Within r2SCAN meta-GGA, BaGe7O24Tm6 (P2_1/m, no. 11) is found to have a ΔH_f of -2.85 eV atom⁻¹. GaIn4RhSc (P4/mmm, no. 123) was studied in r2SCAN meta-GGA, where its absorption cross section per unit volume of a small sphere in water from 400 to 700 nm equals 14 μm²/μm³ and its absorption cross section per unit volume of a small sphere in water from 700 to 1350 nm equals 4.4 μm²/μm³. Nb4TiV (P-1, no. 2) was studied in r2SCAN meta-GGA, where its Nb–Nb nearest-neighbor distance equals 2.66 angstrom, its distance between the nearest niobium and vanadium atoms equals 2.71 angstrom and its distance between the nearest titanium and niobium atoms equals 2.75 angstrom. Ca2Pt (P-62m, no. 189) was studied in r2SCAN meta-GGA, where its ε_2 at 0.5 eV excluding the intraband (Drude) term equals 41, its ε_2 at 0.75 eV excluding the intraband (Drude) term equals 37, its ε_2 at 1 eV excluding the intraband (Drude) term equals 39, its ε_2 at 1.25 eV excluding the intraband (Drude) term equals 33, its ε_2 at 1.5 eV excluding the intraband (Drude) term equals 24 and its ε_2 at 2 eV excluding the intraband (Drude) term equals 12. Ce2K3N6Np (C2/m, no. 12) was studied in r2SCAN meta-GGA, where its distance between the nearest neptunium and nitrogen atoms equals 2.13 angstrom, its distance between the nearest cerium and nitrogen atoms equals 2.39 angstrom and its distance between the nearest potassium and nitrogen atoms equals 2.90 angstrom. MoTaW2 (Imm2, no. 44) was studied in r2SCAN meta-GGA, where its CIELAB lightness equals 79, its CIELAB a* equals 2, its b* value equals 2 and its C*_ab equals 2. Within r2SCAN meta-GGA, AlIn3Pt2Sc2 (Cm, no. 8) is found to have a calculated band gap E_g of 0.00 eV. Within r2SCAN+U, Cs2F5FeKO (I4mm, no. 107) is found to have a hole eff. mass (ab plane) of 33 m0. AlPtZr (P-62c, no. 190) was studied in r2SCAN meta-GGA, where its mean atoms-in-molecules (AIM) basin volume for Zr equals 13.8 Å3, its mean atoms-in-molecules (AIM) basin volume for Pt equals 30.7 Å3 and its mean atoms-in-molecules (AIM) basin volume for Al equals 8.7 Å3. BaCu2GeSn (P4/nmm, no. 129) was studied in r2SCAN meta-GGA, where its resistivity–mean free path product along the worst axis equals 20.6 ×10⁻¹⁶ Ω m². Within r2SCAN meta-GGA, AgZn6Al3 (P-3m1) is found to have an intensity reflection coefficient at 450 nm of 83 %, an intensity reflection coefficient at 550 nm of 82 %, an intensity reflection coefficient at 633 nm of 84 % and an intensity reflection coefficient at 650 nm of 84 %. Within r2SCAN+rVV10, C12H15N3O4 (P1, no. 1) is found to have a per-atom electron population of the occupied N(2p) states of 3.5 and a barycentre of the filled part of the N 2p band referenced to the valence band edge E_v of -5.10 eV. Within r2SCAN meta-GGA, AcO6SbSr2 (P2_1/c, no. 14) is found to have a splitting of the top two valence bands of 0.00 eV. Within r2SCAN meta-GGA, Ga2In2Sn (P4/mbm, no. 127) is found to have a ΔH_f of 0.11 eV atom⁻¹. Within r2SCAN+rVV10, Ba2PuS6Th (P2_1/c, no. 14) is found to have an electron effective mass along a direction 14° from the reciprocal axis c* of 6.1 m0, an electron effective mass along b of 12 m0 and a m_e* (14° from [100]) of 15 m0. C6H4N2O6 (P2_1/c, no. 14) was studied in r2SCAN with spin–orbit coupling, where its valence-band spin splitting Δ_v equals 0.00 meV, its linear-in-k valence-band spin-splitting parameter equals 0.00 eV Å, its CB spin splitting equals 0.00 meV and its spin-splitting coefficient α_CB equals 0.00 eV Å. Within r2SCAN meta-GGA, Ge3Rh4Y2Zn (P-4m2, no. 115) is found to have an EFG V_zz (Y) of 2.26 ×10²¹ V/m², a quadrupole asymmetry parameter for yttrium of 0.08, an EFG V_zz (Zn) of -0.39 ×10²¹ V/m², a quadrupole asymmetry parameter for zinc of 0.00, a Zn NQCC (absolute value) of 1.15 MHz and a highest-frequency Zn NQR line of 0.344 MHz. Within r2SCAN+U, K2FeP2O6 (C2/m) is found to have an effective mass of electrons of 22.00 m0. Br8Co2Np (C2/m, no. 12) was studied in HSE06 hybrid DFT, where its calculated band gap E_g equals 1.90 eV. SbSmTe (P4/nmm, no. 129) was studied in r2SCAN+rVV10, where its mean Bader charge on samarium atoms equals 1.65 e, its mean Bader charge on antimony atoms equals -0.52 e and its mean Bader charge on tellurium atoms equals -1.13 e. Within r2SCAN meta-GGA, Rh2Ti3V (Cmmm, no. 65) is found to have a per-atom electron population of the occupied Ti(3d) states of 2.8, an occupied Ti 3d band center relative to the Fermi level of -2.16 eV, a per-atom electron population of the occupied V(3d) states of 4.1, an occupied V 3d band center relative to the Fermi level of -1.28 eV, a per-atom electron population of the occupied Rh(4d) states of 8.3 and an occupied Rh 4d band center relative to the Fermi level of -3.58 eV. Within r2SCAN meta-GGA, Ni2SnTi (Fm-3m, no. 225) is found to have a mean Bader charge on nickel atoms of -0.68 e, a mean Bader charge on titanium atoms of 1.37 e and a mean Bader charge on tin atoms of -0.02 e. Within r2SCAN+rVV10, As2GdK3S8 (C2/c, no. 15) is found to have an effective density of states in the valence band at 300 K of 3.6e+19 per cm³, a valence-band separation E_v1 − E_v2 within the VBM spin channel of 0.13 eV and an energy separation between the spin-up and spin-down valence-band maxima of 0.02 eV. K2O12ScTe3 (R-3m, no. 166) was studied in r2SCAN meta-GGA, where its per-atom electron population of the occupied K(3p) states equals 6.0, its occupied K 3p band center relative to the Fermi level equals -11.61 eV, its per-atom electron population of the occupied Sc(3d) states equals 1.2, its occupied Sc 3d band center relative to the Fermi level equals -2.59 eV, its per-atom electron population of the occupied Te(5s) states equals 0.6 and its occupied Te 5s band center relative to the Fermi level equals -9.59 eV. Within r2SCAN meta-GGA, CoP2Ru (P2_1/m, no. 11) is found to have a calculated band gap E_g of 0.00 eV. Within r2SCAN meta-GGA, Ba5CaMg6 (Immm) is found to have a mean atoms-in-molecules (AIM) basin volume for Ba of 36.3 Å3, a mean atoms-in-molecules (AIM) basin volume for Ca of 20.1 Å3 and a mean atoms-in-molecules (AIM) basin volume for Mg of 46.4 Å3. L12-ordered NiPd3 was studied in r2SCAN meta-GGA, where its mean atoms-in-molecules (AIM) basin volume for Ni equals 11.1 Å3 and its mean atoms-in-molecules (AIM) basin volume for Pd equals 15.0 Å3. Within r2SCAN meta-GGA, Ba4CaO15Zr5 (P4/mmm, no. 123) is found to have a ΔH_f of -3.56 eV atom⁻¹. As3BrHg2 (C2/c, no. 15) was studied in r2SCAN+rVV10, where its effective mass of electrons equals 0.37 m0. stannite-type copper iron tin selenide was studied in r2SCAN meta-GGA, where its EFG V_zz (Cu) equals -0.74 ×10²¹ V/m², its quadrupole asymmetry parameter for copper equals 0.11, its Cu NQCC (absolute value) equals 3.92 MHz, its highest-frequency Cu NQR line equals 1.96 MHz, its EFG V_zz (Fe) equals -12.8 ×10²¹ V/m² and its quadrupole asymmetry parameter for iron equals 0.03. Within r2SCAN meta-GGA, Rb4P2Se6·4H2O (Pnnm, no. 58) is found to have a hole effective mass along the c axis of 0.58 m0, a m_h* (∥ b) of 2.0 m0 and a m_h* along a of 6.4 m0. Y6Ag5In (Cmmm) was studied in r2SCAN meta-GGA, where its ε_2 at 3 eV excluding the intraband (Drude) term equals 7.3 and its ε_2 at 5 eV excluding the intraband (Drude) term equals 4.4.